Simulation summary

r²SCAN predicts that the (211) surface of Gd2Mn2O7 in Fd-3m has an ionization potential of 4.90 eV. r²SCAN gives BaLaScZrO6 in Pmc2_1 (remark: without LO-TO splitting) a top zone-centre optical mode of 760 cm^-1. r²SCAN+rVV10 predicts that InAsS4 in I-4 has a net magnetization of 0.00 μB/atom. r²SCAN gives LiCa4Ni3H12 in Im-3m an enthalpy of formation of -0.51 eV per atom. r²SCAN+U gives FeV3O8 in P1 a net magnetization of 0.25 μB/atom. HSE06 predicts that In2GeTe in I-42d has a calculated bandgap of 0.50 eV. r²SCAN predicts that the (211) face of Mg5Tl2Ga in I4/mcm has a surface energy of 0.63 J/m^2. r²SCAN predicts that Co2P in Fm-3m has an enthalpy of formation of -0.46 eV per atom. In the lab, Co2P (Pnma) shows a formation enthalpy of -0.677 eV/atom (298 K). HSE06 predicts that Al5C3N in P6_3/mmc has a HSE06 Fermi surface complexity factor for electrons of 3.4, a HSE06 electron effective mass along the lightest direction of 0.30 m0, an effective mass m* of electrons along the axis of largest mass from the HSE06 hybrid functional of 0.59 m0, a minimum vertical separation between the two lowest conduction bands near the CBM (HSE06) of 0.06 eV, an assured HSE06 conduction-band complexity factor of 3.4 and an assured conduction-band density of states effective mass at the HSE06 level of 0.82 m0. r²SCAN+rVV10 predicts that the (111) face of MgCd2As2 in P4_2/nmc has a surface energy of 0.70 J/m^2. r²SCAN, Reuss's bound at 300 K predicts that MnNiAl2 in Pmma has a Reuss bulk modulus K_R at 300 K (r2SCAN) of 112.3 GPa. r²SCAN gives Pd3H2 in R-3c a shear modulus of 35 GPa and a Young's modulus of 96 GPa. Boltzmann equation in r²SCAN predicts that Mg2Ge3O8 in C2/m (temperature: 300) has an orientationally averaged κ_lat at 300 K from r2SCAN of 19.1 W/mK, a minimum over directions of the lattice thermal conductivity κ_l at 300 K from r2SCAN Boltzmann transport of 14.23 W/mK, a r2SCAN Boltzmann-transport lattice thermal conductivity anisotropy (highest/lowest direction) at 300 K of 1.72, an average phonon broadening relative to mode frequency at 300 K from the BTE with the r2SCAN functional of 1.40 % and a ratio of coherence conductivity κ_c to total lattice thermal conductivity κ_L at 300 K (BTE with the r2SCAN functional) of 3.00 %. r²SCAN predicts that the (211) surface of Zr6InSb in Pm-3 has a workfunction of 3.58 eV. r²SCAN with the coupling to phonons predicts that scandium nickel borocarbide in I4/mmm (spin-orbit: if heavy) has a Sommerfeld coefficient γ (r2SCAN, SOC-corrected where applicable) of 19.16 mJ/(mol K²). HSE06 predicts that Mg2SeS in Pna2_1 has a calculated E_g (direct) of 4.03 eV and a calculated fundamental gap including spin–orbit effects of 3.96 eV. Boltzmann equation in PET-MAD, on a structure that the potential relaxed and DFT didn't predicts that kyanite (Al2SiO5) in P-1 (temperature: 300) has a ratio of coherences' conductivity κ_C to total lattice thermal conductivity at 300 K (Boltzmann equation, machine-learned force field) of 3.93 %, a proportion of heat-carrying phonon scattering due to 4-phonon interactions at 300 K (Peierls-Boltzmann equation, machine-learning force field) of 2.2 %, a MLIP-BTE mean free path Λ_50 at 50% thermal conductivity accumulation at 300 K of 61.4 nm, a lattice contribution to the a-axis thermal conductivity at 300 K (MLFF + BTE) of 19.94 W/mK, a bb component of the lattice thermal conductivity tensor at 300 K (BTE with MLIP force constants) of 22.01 W/mK and a MLIP-based BTE lattice thermal conductivity along c at 300 K of 22.02 W/mK. In the lab, it shows a thermal conductivity of 14.18 W/(m K) (kyanite, 295 K) and a thermal conductivity of 17.4 W/(m K) (kyanite, polycrystal, 298 K). r²SCAN+rVV10 predicts that ZnSe2O5 in Pbcn has an enthalpy of formation of -1.06 eV per atom. When it is measured, the formation enthalpy is -888.3 kJ/mol (single crystal, 298.15 K, solution calorimetry). r²SCAN gives KHf2Zr4As3Te6 in Amm2 an enthalpy of formation of -1.16 eV per atom. r²SCAN predicts that LiRu7Rh4 in P-6m2 has a Young's modulus of 303 GPa. r²SCAN with the gap of HSE06, with independent particles gives BaCa2Te3 in P-3m1 an imaginary refractive index k of the film at 532 nm of 0.00 and a Re(ñ) of the film at 532 nm of 2.64. r²SCAN gives KLa2Mn2O7 in I4/mmm an enthalpy of formation of -2.77 eV per atom. r²SCAN predicts that Hf4Ta3Mo4Os in Amm2 has an enthalpy of formation of -0.23 eV per atom. HSE06 gives CsMn3AuTe4 in Ima2 a calculated E_g (direct) of 2.49 eV and a calculated fundamental gap including spin–orbit effects of 2.30 eV.